First-principles data

gaseous Ta(CF3)F4⁺ (doublet, cation of: tetrafluoro(trifluoromethyl)tantalum) was studied in ωB97X-D3(BJ), where its ∠(F–Ta–F)_max equals 117 deg. Within harmonic transition-state theory on RPBE//rev-vdW-DF2, NH$_{2}$(ads) → NH(ads) + H(ads) on the Ir(111) surface is found to have a log10 k$_{fwd}$ (s⁻¹) at 200 °C of 2.9, a log10 k$_{fwd}$ (s⁻¹) at 300 °C of 4.7, a log10 k$_{fwd}$ (s⁻¹) at 400 °C of 6.0 and a log10 of the reverse rate coefficient in s⁻¹ per surface site at 300 °C, for unit coverages of the reacting species of 2.1. gaseous ReCl3⁻ (sextet, anion of: rhenium trichloride) was studied in ωB97M-V//ωB97X-D3(BJ) (remark: a ground state's spin is unsure; the ion may have a lower form), where its electronic spin-state splitting E$_{quartet}$ − E$_{sextet}$ equals 0.09 eV. the gas-phase reaction RuO4 + Si(NH2)(OSiH3)3 → RuO3(NHSi(OSiH3)3)(OH) (second reactant: a molecular model of an amino group on oxide; surface modeled: silicon oxynitride) was studied in transition-state theory with Eckart tunneling on PW6B95-D3(BJ)//ωB97X-D3(BJ) (remark: not checked against measurements; spin-contaminated; part of the path wasn't followed, so the barrier may be higher), where its decadic logarithm of the reaction rate constant in cm³ per molecule per second at 100 °C in the high-pressure limit equals -32.3, its decadic logarithm of the reaction rate constant in cm³ per molecule per second at 200 °C in the high-pressure limit equals -28.9, its decadic logarithm of the reaction rate constant in cm³ per molecule per second at 300 °C in the high-pressure limit equals -26.5 and its decadic logarithm of the reaction rate constant in cm³ per molecule per second at 400 °C in the high-pressure limit equals -24.8. atomic O adsorbed on α-cristobalite SiO2(101) with 4.9 single silanols per nm² (θ = 0.61 nm⁻²) was studied in r²SCAN+rVV10 (remark: at best metastable, as a reacted form is lower in r2SCAN+rVV10; a bond of the surface opens), where its d$_{min}$(O_ads-Si_surf) equals 1.66 Å and its shortest bond from adsorbate O to surface O equals 1.49 Å. The reaction Hf(NMe2)4 → C8H23HfN4* + H* (by C-H scission; Hf(NMe2)4 = tetrakis(dimethylamido)hafnium) at a full inhibitor layer of trimethoxy(phenyl)silane (bound by SiPh(OMe)3 → SiC9H13O3* + ½ H2; 1.3 per nm²), less one molecule per cell, on bare W(110) (1.48 nm² cell) was studied in rev-vdW-DF2//r²SCAN+rVV10 (remark: not checked against measurements), where its transition-state energy relative to the separated reactants equals -2.00 eV, its transition-state energy relative to the adsorbed state equals 0.36 eV, its shift of the transition-state energy by the inhibitor, inhibited less uninhibited surface, each at its best site equals 1.04 eV and its ΔE$_{r}$ for forming the adsorbed products from the non-interacting reactants equals -3.37 eV. Within HSE06, W$_{2}$N (space group I4$_{1}$/amd, No. 141) (remark: not checked against measurements; the lattice has imaginary phonons at 295 K in one or more functionals) is found to have a ballistic-limit conductance per cross-sectional area, current crossing the (001) plane of 0.712 ×10¹⁵ S/m², a ballistic-limit conductance per cross-sectional area, current crossing the (100) plane of 0.865 ×10¹⁵ S/m², a ballistic-limit conductance per cross-sectional area, current crossing the (110) plane of 0.860 ×10¹⁵ S/m², a ballistic-limit conductance per cross-sectional area, current crossing the (101) plane of 0.855 ×10¹⁵ S/m², a ballistic-limit conductance per cross-sectional area, current crossing the (111) plane of 0.858 ×10¹⁵ S/m² and an orientation-averaged ballistic conductance per unit area of 0.836 ×10¹⁵ S/m². Within ωB97M-V without VV10//ωB97X-D3(BJ), gaseous TaF5(OH2) (name: aquapentafluorotantalum) (remark: not checked against measurements) is found to have a mean static electronic polarizability volume α′ of 7.20 Å³.